[PET-MAD-S 1.6 (machine-learned potential)] AuIn (space group P21/m): average volume per atom = 21 Å^3/atom
[PBEsol] NaGeBiTe3 (space group P3m1), +2% uniaxial strain along [0001]: hole eff. mass (directional harmonic avg.) = 0.396 m_e, total energy per atom referenced to zero strain = 1.290 meV atom⁻¹, σ (uniaxial, tension positive) = 0.756 GPa
[rSCAN] rhombohedral Al₄Ni₂CuIr (space group R3̄m): D(E) averaged from about 0.2 eV below to about 0.2 eV above EF = 0.288 states/eV per atom
[HSE06] cubic ZnNiGe₆N₆ (space group Fm3̄m): calculated min. direct gap = 0.992 eV, hole eff. mass (directional harmonic avg.) = 1.025 m_e
[HSE06] orthorhombic PtMo (space group Pmma), under uniaxial strain of +1% in the [100] direction: average volume per atom = 15 Å^3/atom
[HSE06] orthorhombic NaSbTe₂ (space group Fdd2): crystal density = 5.136 g/cm^3, average nearest-neighbor distance ⟨dNN⟩ = 2.909 Å [measured: NaSbTe2 (cubic, Fm-3m): density = 5.24 g/cm³ (X-ray density, metastable, quenched)]
[PBEsol] tetragonal Co₆MnTi (space group P4/mmm), ε_biax = +1.5% in the (001) plane (remark: doubtful): average volume per atom = 11 Å^3/atom
[PBEsol] orthorhombic Al₆Au₅Ag₃ (space group Amm2), pressure: 2.5 GPa: average volume per atom = 16 Å^3/atom